Computed values

monoclinic Ti6TaMoGe4 [C2/m, monoclinic] | HSE06 hybrid DFT | ΔEf -0.53 eV/atom
hexagonal BaPtSn [P-6m2, hexagonal] | r2SCAN meta-GGA | ΔEf -0.84 eV/atom